{"compound": "rhombohedral Cs8AuTl3In5Ga3", "space_group": "R-3, No. 148", "method": "r²SCAN+rVV10", "formation energy from the elements [eV atom⁻¹]": -0.27}
{"compound": "V3Fe2C2", "space_group": "I4/mmm", "method": "DFT (r2SCAN)", "formation energy from the elements [eV atom⁻¹]": -0.32}